With HSE06, we obtain for Nb$_2$MoRu (Fm$\bar{3}$m) (remark: doubtful: it includes the strain energy of another functional's geometry) a ΔE$_f$ of -0.4 eV per atom.
With optB86b-vdW, we obtain for V$_6$Ge$_2$P (P$\bar{6}$2m) (remark: doubtful: it includes the strain energy of another functional's geometry) a ΔE$_f$ of -0.5 eV per atom.
With r2SCAN, we obtain for Cd$_3$MgSTe$_3$ (P3m1) a ΔE$_f$ of -0.7 eV per atom.
With SCAN+rVV10, we obtain for CaSrSeTe (R3m) a ΔE$_f$ of -2.1 eV per atom.
With r2SCAN, we obtain for InGa$_2$P$_3$ (Cc) a ΔE$_f$ of -0.5 eV per atom.
Calculations on Cs3BS3 (P63/m) with PBEsol yield a ΔE$_f$ of -1.1 eV per atom.
Calculations on iron monoboride (Cmcm) with RPA@PBEsol (remark: doubtful: it includes the strain energy of another functional's geometry) yield a ΔE$_f$ of -0.3 eV per atom. As measured, FeB (orthorhombic, Pnma) has a formation enthalpy of -71.2 kJ/mol.
Calculations on NdHI$_2$ (P6$_3$/mmc) with r2SCAN+D3(BJ) yield a ΔE$_f$ of -1.6 eV per atom.
Calculations on BaNi$_2$Si (R$\bar{3}$m) with MACE-MPA-0 (machine-learned potential) yield a ΔE$_f$ of -0.4 eV per atom.
With WC, we obtain for Ba$_2$AgSb (R3m) a ΔE$_f$ of -0.5 eV per atom.
Calculations on Ca$_2$Li$_3$Ga (Cm) with PET-OMat-S (machine-learned potential) yield a ΔE$_f$ of -0.2 eV per atom.
With r2SCAN, we obtain for MgSnAs$_2$ (Pna2$_1$) a ΔE$_f$ of -0.4 eV per atom.
With optPBE-vdW, we obtain for LaPdAl$_4$Ge$_2$ (R$\bar{3}$m) a ΔE$_f$ of -0.6 eV per atom.
Calculations on LaPt$_5$Al$_2$ (I4/mmm) with vdW-DF3-opt2 yield a ΔE$_f$ of -1.0 eV per atom.
With r2SCAN+SOC, we obtain for Ge7STe6 (R-3m) (remark: doubtful: it includes the strain energy of another functional's geometry) a ΔE$_f$ of 0.0 eV per atom.
Calculations on PbLaAgSeTe$_2$ (Cmcm) with r2SCAN yield a ΔE$_f$ of -1.0 eV per atom.
Calculations on Ga$_5$PAs$_3$Sb (Imm2) with r2SCAN+D3(BJ)-ATM yield a ΔE$_f$ of -0.4 eV per atom.
Calculations on Ti2TaPd3Ge3 (Amm2) with LDA yield a ΔE$_f$ of -0.7 eV per atom.
With PBEsol, we obtain for SrAuZnSi$_2$ (I$\bar{4}$m2) a ΔE$_f$ of -0.5 eV per atom.
With SevenNet-0 (machine-learned potential), we obtain for K$_2$NaH$_2$F (Cm) a ΔE$_f$ of -1.0 eV per atom.
With LDA, we obtain for CaTlSeCl (R3m) a ΔE$_f$ of -1.6 eV per atom.
Calculations on Ta$_2$Ti$_3$Ir (R$\bar{3}$m) with SCAN+rVV10 yield a ΔE$_f$ of -0.4 eV per atom.
With PET-OMat-S (machine-learned potential), we obtain for Rh$_2$PtCuAl$_4$ (R$\bar{3}$m) a ΔE$_f$ of -0.8 eV per atom.
Calculations on MgLa$_2$Ag (Fm$\bar{3}$m) with PBEsol+SOC yield a ΔE$_f$ of -0.1 eV per atom.